DFT results

rMS-RPBEl run on TiZrN (No. 12), (010) surface, 9.5 Å film finished: mean density of states in a window of roughly ±0.2 eV centred on EF = 0.837 states/eV per atom
PET-MAD-S 1.6 (machine-learned potential) run on VSc2C2 (No. 15) finished: cell volume per atom = 14 A^3/atom
LAK run on PbMgSSe (No. 10), neutral S vacancy, 32-atom cell, from the pure elements (remark: doubtful: it includes the strain energy of another functional's geometry) finished: defect formation enthalpy ΔHf = 2.5 eV
HSEsol run on MgBrAt (No. 12) finished: electron effective mass m* = 0.21 m_e
hybrid DFT (HSE06) run on FeBa3Sb2O6 (No. 164) (remark: not the ground state) finished: total magnetic moment per atom = 0.3 μ_B/atom
TASK run on VTiO4 (No. 11), (010) surface, 7.3 Å film finished: maximum spin magnetic moment on a single atom = 1.837 μ_B
SevenNet-0 (machine-learned potential) run on SnGe2C3Si2 (No. 1) finished: heat of formation = 0.3 eV per atom
PET-OMat-S (machine-learned potential) run on Ir2Ni (I4/mmm) finished: heat of formation = 0.0 eV per atom
hybrid DFT (HSE06) run on La2W2O9 (P-1), Y substituting for W (6-fold site), 1 in 4 finished: calculated widest DOS gap near the Fermi level EF = 2.415 eV, calculated gap between the highest occupied and lowest unoccupied levels = 2.415 eV, total spin magnetic moment of the cell = 3 μ_B, maximum spin magnetic moment on a single atom = 0.807 μ_B
DFT (r2SCAN) run on CuFe2Zr3, (110)-oriented film, about 9 Å thick, with Ag for the outermost Cu finished: work function = 4.1 eV
N12 run on CuPdAgTa (No. 129) finished: mean density of states in a window of roughly ±0.4 eV centred on EF = 0.518 states/eV per atom
rVV10 run on GaS (gallium monosulfide) (No. 166), Cr substitutional on S, 12.5% Cr finished: cell parameter a = 3.661 Å, c lattice constant = 22.21 Å, average distance from the impurity site to the 3 nearest atoms = 2.680 Å, atomic volume change ΔΩ/Ω0 = -4.364 %